underdense amorphous InGaZnO4 of density 5.24 g/cm³, Zn atom (bonded to 4 O; 3.96 Å from the defect) at an O vacancy holding one H (charge +1; as H on metal; the missing O was bonded to 2 Ga and 1 Zn; nearest metals Ga at 1.7 Å, Ga at 1.8 Å, Zn at 3.4 Å, Ga at 3.9 Å and In at 3.9 Å); r2SCAN meta-GGA (remark: such values missed their lab check; a learned potential made the glass); ⁶⁷Zn C_Q 27.5 MHz; electric field gradient asymmetry parameter 0.76